DFT results

the La₂NiAu₂(0 1 0) surface in C2/m (8.0 Å film) was studied in r2SCAN, where its work function Φ equals 3.20 eV. Within PBEsol, the CoNi₂Al₄(1 0 0) surface in C2/m (8.8 Å film) (remark: doubtful: the k-mesh, or the interpolation on it, may be too coarse) is found to have a work function Φ of 4.29 eV. Within r²SCAN+SOC, the (010) surface of NbWPd2Si2 in P21/m (5.5 Å film) is found to have a work function Φ of 4.57 eV. Within HSE06, the (110) surface of PdZn5 in Amm2 (7.0 Å film) is found to have a work function Φ of 4.48 eV. Within optB86b-vdW, the InNiSb(1 1 0) surface in F-43m (10.9 Å film) is found to have a work function Φ of 4.57 eV. Within PBEsol, the rutile IrO₂(1 0 0) surface (11.2 Å film) (remark: doubtful: the cells may differ in a second way, such as a distortion that only some of them made, so their differences needn't come from the stated change) is found to have a work function Φ of 6.09 eV. Within r2SCAN, the (100) surface of Cu5GaAl2 in I4/mmm (4.2 Å film) is found to have a work function Φ of 4.76 eV. the Hf₅AlPb₂(1 0 1) surface in I4/mcm (7.4 Å film) was studied in r2SCAN, where its work function Φ equals 3.67 eV. the Ir₂Co₃(1 1 0) surface in I4/mmm (3.7 Å film) was studied in HSE06 (remark: doubtful), where its work function Φ equals 4.75 eV. the Ti₄FeZn(1 0 1) surface in P4/mmm (11.3 Å film) was studied in r2SCAN, where its work function Φ equals 3.23 eV. Within r2SCAN, the CaMgIn(1 0 0) surface in Pnma (7.7 Å film) is found to have a work function Φ of 3.02 eV. the Ti₂RhC(11-20) surface in R-3m (7.4 Å film) was studied in AM05, where its work function Φ equals 3.03 eV.